{"formula": "amorphous Ga-Zn-O with Ga:Zn = 1:2", "case": "Zn atom (bonded to 4 O; 2.37 Å from the defect) at interstitial H (charge -1; as a hydroxyl; nearest metals Zn at 2.3 Å, Zn at 2.4 Å, Zn at 2.6 Å, Zn at 2.7 Å and Ga at 3.0 Å)", "xc": "LAK on r²SCAN geometries", "remark": "such values missed their lab check; a learned potential made the glass; metals trap two of the electrons, and in HSE06 such forms are almost never as stable as charge +1; includes a lasting rearrangement of the glass", "⁶⁷Zn C_Q [MHz]": 16.5}
{"formula": "amorphous Ga-Zn-O with Ga:Zn = 1:5", "case": "Zn atom (bonded to 4 O; 2.81 Å from the defect) at an O vacancy (charge +2; the missing O was bonded to 1 Ga and 2 Zn; nearest metals Zn at 2.0 Å, Zn at 2.7 Å, Ga at 2.7 Å, Zn at 2.8 Å and Zn at 3.0 Å)", "xc": "r²SCAN", "remark": "such values missed their lab check; a learned potential made the glass; includes a lasting rearrangement of the glass", "⁶⁷Zn C_Q [MHz]": -22.9, "electric field gradient asymmetry parameter": 0.83}
{"formula": "amorphous In-Zn-O with In:Zn = 1:2", "case": "Zn atom (bonded to 4 O; 3.82 Å from the defect) at an O vacancy with one H 2.6 Å away (charge -1; as H on metal; the missing O was bonded to 2 In and 1 Zn; the metals nearest to the vacant site are Zn at 1.7 Å, In at 1.7 Å, In at 1.9 Å, In at 3.2 Å and Zn at 3.7 Å)", "xc": "HSE06 on r²SCAN geometries", "remark": "such values missed their lab check; a learned potential made the glass; metals trap two of the electrons, and in HSE06 such forms are almost never as stable as charge +1", "⁶⁷Zn C_Q [MHz]": -20.9}
{"formula": "amorphous In-Zn-O with In:Zn = 2:1", "case": "Zn atom (bonded to 4 O; 3.53 Å from the defect) at an O vacancy holding one H (charge +1; as H on metal; the missing O was bonded to 3 In; nearest metals In at 1.7 Å, In at 2.0 Å, In at 3.3 Å, Zn at 3.5 Å and In at 3.6 Å)", "xc": "LAK on r²SCAN geometries", "remark": "such values missed their lab check; a learned potential made the glass; includes a lasting rearrangement of the glass", "⁶⁷Zn C_Q [MHz]": 7.1}